First-principles data

r²SCAN run on NbRb2CsSe3Te (space group No. 8), under uniaxial strain of +3% in the [010] direction finished: theoretical band gap = 2.1 eV
PBEsol+DMFT run on GaRhWTi (space group No. 44) finished: largest lasting moment of a d shell in the paramagnet = 0.144 μB, largest instantaneous moment of a d shell = 1.533 μB, mass enhancement of the quasiparticles = 1.062